Relaxed structures from a DFT study of P on S's site at the perfect screw dislocation in ZnS (F-43m)

They can include metastable forms and reference structures, such as a clean host or a free molecule. Learned potentials proposed many of the starting structures, and made any amorphous part.

The defect in the dipole's cell (PS287Zn288, charge +1), relaxed in r2SCAN:
576
Lattice="20.1315 -18.6379 1.9058 19.5898 18.6379 -1.9058 0 0 15.2456" pbc="T T T"
Zn 13.964 9.59 -0.745
Zn 27.187 9.732 -0.733
S 13.97 11.949 -0.743
Zn 24.98 6.63 -0.634
S 18.362 8.909 -0.556
S 24.979 8.962 -0.595
S 22.781 5.845 -0.534
Zn 18.365 6.571 -0.539
Zn 20.563 9.701 -0.517
S 20.546 12.034 -0.404
Zn 16.157 12.783 -0.45
Zn 22.745 12.829 -0.43
S 16.021 15.111 -0.163
S 22.686 15.158 -0.198
Zn 18.247 15.909 -0.12
S 1.882 -0.388 0.17
Zn 4.065 0.419 0.22
Zn 37.192 0.366 0.253
Zn 11.917 -2.746 0.401
S 8.47 -0.354 0.413
S 35.004 -0.441 0.369
S 4.035 2.743 0.446
S 29.537 -3.493 0.481
Zn 6.224 3.526 0.619
Zn 29.597 -5.829 0.702
Zn 32.719 3.441 0.658
S 6.223 5.857 0.665
Zn 30.617 0.091 0.799
S 32.707 5.777 0.797
S 30.576 2.505 0.915
Zn 8.429 6.589 0.882
Zn 10.598 9.667 0.93
Zn 28.304 6.592 1.042
Zn 9.791 -5.766 1.134
Zn 31.655 -2.99 1.113
S 10.658 2.679 1.064
S 12.853 5.784 1.112
S 28.292 8.93 1.142
Zn 10.637 0.348 1.163
S 15.053 8.892 1.207
S 7.589 -6.568 1.316
Zn 12.867 3.44 1.264
Zn 26.093 3.527 1.317
S 26.091 5.853 1.255
Zn 15.058 6.546 1.267
Zn 17.261 9.666 1.346
Zn 23.871 9.73 1.325
S 9.803 -3.434 1.366
S 17.288 2.684 1.439
S 19.474 5.815 1.376
Zn 21.672 6.607 1.373
S 21.67 8.94 1.382
S 17.246 12.005 1.44
S 28.375 -0.381 1.533
S 23.901 2.744 1.472
Zn 19.482 3.481 1.489
S 23.858 12.064 1.454
Zn 19.449 12.804 1.514
Zn 5.287 -2.671 1.641
S 15.129 -0.456 1.567
S 21.747 -0.384 1.741
Zn 17.315 0.351 1.654
Zn 23.928 0.421 1.701
Zn 21.568 15.935 1.736
S 19.371 15.129 1.751
S 19.657 -3.51 2.055
Zn 15.252 -2.763 2.073
Zn 21.837 -2.703 2.072
S 5.169 -0.364 2.11
S 38.31 -0.409 2.133
Zn 0.781 0.393 2.097
S 26.273 -3.466 2.221
Zn 19.764 -15.15 2.327
S 17.511 -6.634 2.347
Zn 19.699 -5.836 2.285
S 13.08 -3.557 2.312
Zn 28.431 -2.624 2.311
Zn 7.341 0.443 2.321
Zn 33.934 0.48 2.348
S 17.57 -15.945 2.381
S 19.747 -12.82 2.434
Zn 21.942 -12.029 2.443
S 21.936 -9.697 2.425
Zn 17.517 -8.963 2.449
S 24.121 -6.578 2.354
Zn 15.32 -12.08 2.541
Zn 24.129 -8.911 2.489
Zn 26.313 -5.798 2.466
S 7.339 2.764 2.536
S 33.882 2.777 2.545
S 15.321 -9.749 2.584
Zn 13.101 -5.872 2.556
S 28.541 -9.705 2.672
S 30.711 -6.585 2.711
P 31.844 -0.472 2.744
Zn 31.605 6.583 2.73
Zn 29.434 3.434 2.818
S 9.544 5.815 2.817
Zn 10.9 -8.922 2.872
Zn 9.543 3.474 2.926
S 29.414 5.779 2.91
S 11.738 8.925 2.866
S 10.899 -6.587 2.992
Zn 11.748 6.572 2.99
Zn 32.935 -6.405 3.063
Zn 13.951 9.653 3.106
Zn 27.189 9.733 3.071
S 13.925 12.039 3.111
S 32.642 -2.497 3.155
S 11.806 -0.519 3.215
S 13.973 2.654 3.201
S 27.217 2.746 3.203
S 16.167 5.784 3.187
Zn 24.982 6.63 3.171
S 24.981 8.962 3.214
Zn 6.473 -5.793 3.252
Zn 16.17 3.445 3.321
S 22.783 5.845 3.276
Zn 18.366 6.573 3.274
S 18.363 8.911 3.255
Zn 20.564 9.701 3.294
Zn 16.153 12.83 3.318
Zn 8.588 -2.625 3.423
Zn 13.983 0.309 3.423
Zn 27.227 0.434 3.438
S 20.596 2.718 3.408
Zn 22.787 3.515 3.371
S 20.547 12.034 3.408
Zn 22.746 12.83 3.381
S 6.417 -3.455 3.498
Zn 35.132 -2.497 3.596
S 18.443 -0.416 3.589
S 25.047 -0.364 3.621
Zn 20.627 0.39 3.621
S 16.029 15.152 3.551
S 22.688 15.158 3.609
Zn 18.251 15.921 3.668
Zn 18.544 -2.734 3.938
S 16.366 -3.54 3.997
S 22.958 -3.478 4.008
S 1.883 -0.385 3.984
Zn 4.067 0.422 4.033
Zn 25.134 -2.668 4.072
Zn 37.285 0.436 4.087
S 20.874 -15.917 4.22
S 20.816 -6.597 4.204
Zn 16.402 -5.863 4.249
Zn 23.005 -5.805 4.238
Zn 11.917 -2.745 4.212
S 8.471 -0.353 4.223
S 35.084 -0.279 4.221
Zn 16.498 -15.127 4.31
Zn 23.064 -15.121 4.262
Zn 18.652 -12.036 4.347
Zn 20.831 -8.925 4.324
S 4.037 2.747 4.259
S 16.454 -12.808 4.433
S 23.054 -12.79 4.351
S 18.637 -9.71 4.353
S 25.246 -9.674 4.411
S 27.447 -6.568 4.4
S 29.656 -3.447 4.37
Zn 6.226 3.531 4.431
Zn 25.249 -12.008 4.464
Zn 14.214 -8.974 4.503
S 14.213 -6.647 4.45
Zn 32.732 3.494 4.49
S 6.227 5.861 4.477
Zn 27.444 -8.908 4.559
Zn 29.631 -5.773 4.623
Zn 30.549 0.377 4.631
S 32.717 5.82 4.62
S 12.008 -9.721 4.747
S 30.533 2.703 4.717
Zn 8.432 6.6 4.695
Zn 28.304 6.599 4.841
Zn 10.624 9.696 4.755
Zn 9.792 -5.766 4.943
S 10.659 2.68 4.875
S 12.854 5.787 4.921
S 28.293 8.937 4.949
Zn 10.638 0.349 4.973
S 15.056 8.9 5.011
S 7.591 -6.567 5.124
Zn 12.868 3.443 5.075
Zn 26.094 3.53 5.115
S 26.093 5.857 5.061
Zn 15.057 6.555 5.073
Zn 17.257 9.69 5.149
Zn 23.872 9.73 5.135
S 9.804 -3.433 5.176
S 17.29 2.684 5.247
S 19.477 5.816 5.186
Zn 21.675 6.607 5.183
S 21.672 8.941 5.193
S 17.227 12.028 5.226
S 23.901 2.746 5.279
Zn 19.483 3.482 5.3
S 23.86 12.063 5.265
Zn 19.434 12.807 5.32
Zn 31.613 -2.59 5.431
S 15.13 -0.455 5.377
S 28.354 -0.339 5.353
Zn 5.289 -2.671 5.452
S 21.744 -0.382 5.549
Zn 17.316 0.352 5.464
Zn 23.924 0.423 5.504
S 19.372 15.133 5.545
Zn 21.568 15.933 5.542
S 19.658 -3.506 5.867
Zn 15.252 -2.761 5.883
Zn 21.838 -2.7 5.884
S 5.17 -0.364 5.921
Zn 0.795 0.398 5.922
S 26.262 -3.456 6.027
S 38.331 -0.406 5.962
Zn 19.795 -15.12 6.144
Zn 19.702 -5.832 6.097
S 13.081 -3.555 6.123
Zn 28.404 -2.601 6.097
Zn 7.341 0.443 6.131
S 17.601 -15.892 6.199
S 19.762 -12.797 6.247
S 21.944 -9.686 6.237
S 17.514 -6.626 6.159
S 24.127 -6.57 6.165
Zn 33.85 0.382 6.171
Zn 21.956 -12.015 6.256
Zn 17.524 -8.954 6.263
Zn 24.137 -8.902 6.302
Zn 26.321 -5.792 6.275
S 7.338 2.763 6.348
Zn 15.334 -12.059 6.358
S 15.327 -9.732 6.399
Zn 13.102 -5.87 6.367
S 33.841 2.704 6.361
S 28.557 -9.698 6.485
S 30.751 -6.599 6.533
S 31.663 -0.443 6.464
S 9.543 5.811 6.628
Zn 31.606 6.602 6.553
Zn 10.902 -8.917 6.683
Zn 9.542 3.472 6.737
Zn 29.401 3.502 6.65
S 29.404 5.831 6.735
S 11.74 8.908 6.679
S 10.899 -6.583 6.804
Zn 11.747 6.567 6.803
Zn 32.926 -5.852 6.942
Zn 13.942 9.659 6.905
Zn 27.19 9.734 6.883
S 13.944 11.993 6.916
S 11.806 -0.519 7.026
S 13.974 2.653 7.011
S 27.201 2.771 7.02
S 16.168 5.783 6.991
Zn 24.985 6.631 6.981
S 24.982 8.963 7.025
Zn 6.474 -5.793 7.062
S 32.932 -3.537 7.125
Zn 16.172 3.444 7.13
S 22.785 5.846 7.087
Zn 18.365 6.579 7.081
S 18.36 8.918 7.058
Zn 20.562 9.704 7.103
Zn 8.589 -2.626 7.234
Zn 13.984 0.309 7.234
Zn 27.194 0.456 7.232
S 20.597 2.72 7.219
Zn 22.789 3.516 7.181
S 20.542 12.037 7.212
Zn 16.137 12.783 7.152
Zn 22.743 12.828 7.19
S 6.418 -3.456 7.308
Zn 35.108 -2.725 7.43
S 18.442 -0.414 7.4
S 25.028 -0.359 7.432
Zn 20.626 0.392 7.432
S 16.094 15.103 7.398
S 22.688 15.157 7.418
Zn 18.28 15.909 7.482
Zn 18.543 -2.732 7.749
S 16.365 -3.538 7.808
S 22.957 -3.477 7.82
S 1.89 -0.389 7.803
Zn 4.071 0.42 7.848
Zn 25.134 -2.664 7.886
Zn 37.188 0.368 7.888
S 20.88 -15.914 8.037
S 20.816 -6.599 8.016
Zn 23.005 -5.805 8.048
Zn 11.918 -2.745 8.023
S 8.471 -0.354 8.034
S 34.997 -0.443 7.993
Zn 16.459 -15.16 8.126
Zn 23.069 -15.118 8.078
Zn 20.828 -8.929 8.135
Zn 16.403 -5.86 8.061
S 29.663 -3.429 8.14
S 4.038 2.745 8.074
S 16.443 -12.833 8.246
S 23.058 -12.788 8.165
Zn 18.641 -12.049 8.16
S 18.634 -9.719 8.166
S 25.251 -9.671 8.223
S 27.448 -6.562 8.21
Zn 6.227 3.53 8.243
Zn 25.252 -12.005 8.276
Zn 14.216 -8.966 8.318
S 14.214 -6.641 8.263
Zn 32.726 3.478 8.3
S 6.227 5.86 8.289
Zn 27.452 -8.903 8.365
Zn 29.639 -5.763 8.392
S 32.714 5.807 8.431
Zn 30.469 0.408 8.466
S 30.515 2.719 8.523
Zn 8.433 6.6 8.504
S 12.009 -9.705 8.564
Zn 10.627 9.702 8.553
S 10.659 2.676 8.686
S 12.855 5.776 8.732
Zn 28.296 6.617 8.672
Zn 9.792 -5.765 8.755
Zn 10.637 0.347 8.785
S 15.061 8.877 8.81
S 28.29 8.95 8.769
S 7.59 -6.566 8.936
Zn 12.868 3.436 8.886
Zn 26.085 3.541 8.935
S 26.089 5.866 8.879
Zn 15.059 6.542 8.88
Zn 23.872 9.729 8.948
S 9.804 -3.432 8.989
S 19.475 5.818 8.995
Zn 21.675 6.608 8.995
S 21.67 8.942 9.003
Zn 17.256 9.673 8.964
Zn 31.768 -2.718 9.072
S 17.291 2.683 9.058
S 23.897 2.749 9.095
Zn 19.484 3.484 9.112
S 17.243 12.007 9.053
S 23.856 12.063 9.077
Zn 19.44 12.802 9.133
S 15.13 -0.454 9.19
S 28.319 -0.342 9.15
Zn 5.289 -2.675 9.262
Zn 17.317 0.352 9.276
Zn 23.916 0.427 9.318
S 21.739 -0.383 9.362
S 19.387 15.128 9.367
Zn 21.577 15.932 9.356
S 19.653 -3.509 9.678
Zn 15.253 -2.76 9.696
Zn 21.831 -2.701 9.693
S 5.172 -0.368 9.735
Zn 0.773 0.391 9.726
S 26.274 -3.454 9.834
S 38.307 -0.417 9.758
Zn 19.699 -5.835 9.907
S 13.081 -3.553 9.935
Zn 28.433 -2.613 9.882
Zn 33.836 0.325 9.946
Zn 7.342 0.44 9.943
S 17.565 -15.946 10.005
Zn 19.761 -15.15 9.952
S 21.939 -9.696 10.048
S 17.512 -6.631 9.971
S 24.124 -6.574 9.975
S 19.747 -12.821 10.057
Zn 21.942 -12.028 10.066
Zn 17.522 -8.959 10.074
Zn 24.133 -8.908 10.11
Zn 26.317 -5.791 10.079
Zn 15.33 -12.068 10.169
S 15.325 -9.741 10.21
Zn 13.102 -5.868 10.181
S 31.665 -0.525 10.172
S 33.835 2.659 10.159
S 7.338 2.759 10.159
S 28.559 -9.698 10.295
S 30.762 -6.596 10.325
S 9.541 5.806 10.438
Zn 31.608 6.592 10.365
Zn 10.902 -8.912 10.5
Zn 9.541 3.468 10.547
Zn 29.401 3.497 10.477
S 11.74 8.899 10.485
S 10.899 -6.579 10.618
S 29.404 5.824 10.553
Zn 11.746 6.559 10.609
Zn 32.965 -5.883 10.72
Zn 13.95 9.625 10.699
Zn 27.189 9.731 10.706
S 13.964 11.954 10.713
S 11.805 -0.52 10.838
S 13.973 2.651 10.824
S 27.199 2.771 10.835
S 16.169 5.775 10.803
Zn 24.983 6.631 10.801
S 24.98 8.963 10.84
Zn 6.472 -5.797 10.876
S 32.961 -3.567 10.936
Zn 16.172 3.438 10.942
S 22.783 5.846 10.901
Zn 18.365 6.574 10.894
S 18.362 8.912 10.875
Zn 20.562 9.703 10.916
Zn 8.585 -2.628 11.048
Zn 13.982 0.307 11.047
Zn 27.185 0.459 11.046
S 20.598 2.719 11.033
Zn 22.79 3.515 11
S 20.542 12.036 11.032
Zn 16.145 12.776 10.964
Zn 22.742 12.829 11.004
S 6.415 -3.459 11.123
Zn 35.128 -2.753 11.238
S 18.443 -0.415 11.214
S 25.024 -0.362 11.244
Zn 20.627 0.391 11.248
S 16.101 15.099 11.228
S 22.683 15.157 11.239
Zn 18.286 15.908 11.295
S 16.366 -3.54 11.621
S 22.949 -3.482 11.627
Zn 18.544 -2.734 11.563
S 1.883 -0.389 11.607
Zn 25.122 -2.67 11.68
Zn 4.064 0.418 11.655
Zn 37.183 0.358 11.692
S 20.866 -15.922 11.845
S 20.81 -6.606 11.826
Zn 11.916 -2.745 11.835
S 34.996 -0.462 11.786
S 8.47 -0.356 11.847
Zn 16.444 -15.184 11.933
Zn 23.057 -15.125 11.887
Zn 20.822 -8.937 11.945
Zn 16.403 -5.863 11.873
Zn 22.998 -5.811 11.856
S 29.659 -3.448 11.931
S 4.033 2.742 11.882
S 23.049 -12.794 11.975
Zn 18.632 -12.062 11.97
S 18.629 -9.731 11.976
S 25.245 -9.677 12.033
S 27.441 -6.572 12.016
S 16.435 -12.853 12.055
Zn 25.245 -12.012 12.085
Zn 14.216 -8.972 12.129
S 14.214 -6.647 12.075
Zn 32.733 3.449 12.098
Zn 6.223 3.525 12.053
S 6.222 5.855 12.099
Zn 27.445 -8.913 12.17
Zn 29.633 -5.782 12.169
Zn 30.5 0.351 12.216
S 32.713 5.782 12.237
S 30.53 2.666 12.324
Zn 8.428 6.59 12.313
S 12.008 -9.714 12.375
Zn 10.621 9.674 12.355
S 10.658 2.676 12.498
S 12.853 5.778 12.546
Zn 28.305 6.591 12.501
Zn 9.79 -5.765 12.569
Zn 10.636 0.346 12.597
S 15.069 8.865 12.618
S 28.292 8.93 12.586
Zn 12.866 3.436 12.698
S 26.091 5.857 12.697
Zn 15.062 6.527 12.693
S 7.589 -6.568 12.752
S 9.803 -3.433 12.801
Zn 31.777 -2.755 12.807
Zn 26.097 3.531 12.762
S 19.474 5.815 12.809
Zn 21.672 6.607 12.807
S 21.669 8.941 12.816
Zn 17.261 9.672 12.779
Zn 23.87 9.73 12.761
S 17.288 2.683 12.873
S 23.904 2.745 12.911
Zn 19.482 3.481 12.924
S 17.237 12.01 12.879
S 23.857 12.064 12.889
Zn 19.438 12.804 12.95
S 15.129 -0.456 13.002
S 28.332 -0.34 12.951
Zn 5.285 -2.674 13.077
Zn 17.315 0.351 13.089
Zn 23.925 0.422 13.139
S 21.745 -0.385 13.177
S 19.364 15.13 13.199
Zn 21.562 15.931 13.176
S 19.657 -3.511 13.491
Zn 15.251 -2.762 13.508
Zn 21.838 -2.704 13.509
S 5.169 -0.367 13.544
Zn 0.773 0.391 13.532
S 26.244 -3.468 13.636
Zn 28.377 -2.61 13.611
S 38.308 -0.417 13.564
Zn 19.699 -5.838 13.72
S 13.079 -3.557 13.747
Zn 33.866 0.31 13.746
S 17.558 -15.955 13.816
Zn 19.752 -15.156 13.762
S 17.511 -6.636 13.782
S 24.114 -6.582 13.785
Zn 7.34 0.44 13.755
S 19.74 -12.827 13.869
Zn 21.935 -12.034 13.877
S 21.931 -9.702 13.859
Zn 17.519 -8.966 13.884
Zn 24.124 -8.915 13.919
Zn 26.306 -5.805 13.881
S 31.699 -0.596 13.926
Zn 15.326 -12.081 13.978
S 15.323 -9.752 14.02
Zn 13.1 -5.872 13.991
S 33.835 2.643 13.968
S 7.337 2.76 13.97
S 28.551 -9.709 14.104
S 30.747 -6.621 14.122
Zn 31.603 6.578 14.169
Zn 10.899 -8.919 14.311
Zn 29.447 3.41 14.32
S 9.54 5.809 14.25
S 11.736 8.91 14.304
S 10.898 -6.585 14.429
Zn 9.54 3.469 14.359
S 29.418 5.76 14.37
Zn 11.744 6.561 14.423
Zn 32.953 -5.958 14.478
S 11.805 -0.52 14.65
S 13.972 2.653 14.637
S 16.165 5.781 14.624
Zn 6.472 -5.794 14.688
S 33.002 -3.646 14.663
S 27.219 2.747 14.655
S 20.596 2.717 14.844
Zn 16.17 3.442 14.757
Zn 22.787 3.514 14.809
S 6.416 -3.456 14.934
Zn 8.587 -2.626 14.859
Zn 13.982 0.308 14.858
Zn 27.219 0.434 14.884
S 18.443 -0.416 15.025
Zn 35.137 -2.727 15.055
S 25.045 -0.367 15.061
Zn 20.627 0.389 15.059
S 16.365 -3.542 15.431
S 22.961 -3.481 15.444
Zn 18.543 -2.735 15.373
Zn 25.141 -2.671 15.512
S 20.812 -6.606 15.639
S 20.866 -15.922 15.653
Zn 16.442 -15.188 15.745
Zn 23.057 -15.127 15.696
Zn 16.401 -5.866 15.683
Zn 23 -5.81 15.672
S 23.046 -12.797 15.785
Zn 18.63 -12.063 15.782
S 18.628 -9.732 15.788
S 25.234 -9.686 15.844
Zn 20.821 -8.937 15.758
S 27.414 -6.592 15.828
S 16.432 -12.858 15.867
Zn 25.241 -12.019 15.896
Zn 14.212 -8.978 15.937
S 14.212 -6.651 15.884
Zn 27.432 -8.931 15.977
S 12.006 -9.727 16.183
